- cubic rhodium metal (space group Fm-3m), decohesion at a (111) layer of interstitial carbon atoms, 1 C per 4 primitive in-plane unit cells (planar density 4.0 × 10¹⁴ cm⁻²), electrically neutral cell, fracture plane between layers initially 2.19 Å apart: r2SCAN (remark: r2SCAN probably overstates the clean faces' magnetism) rigid decohesion energy at an opening of 2.2 Å 4.090 J m-2, rigid separation energy in the large-separation limit 4.345 J m-2
- TaN (space group P-6m2), cleavage through a sheet of Al on Ta sites in the (10-10) plane, WC-type structure, 2.95 Al per nm² or 1 per 4 primitive cells of the plane, neutral cell, cut between atomic planes 1.70 Å apart, with N outermost on one side and Ta on the other: r2SCAN (remark: r2SCAN probably overstates the clean faces' magnetism) rigid decohesion energy at an opening of 0.25 Å 0.607 J m-2, rigid decohesion energy at an opening of 0.45 Å 1.518 J m-2, rigid decohesion energy at an opening of 0.5 Å 1.766 J m-2, rigid decohesion energy at an opening of 0.65 Å 2.499 J m-2, rigid decohesion energy at an opening of 0.9 Å 3.537 J m-2, rigid decohesion energy at an opening of 1.4 Å 4.692 J m-2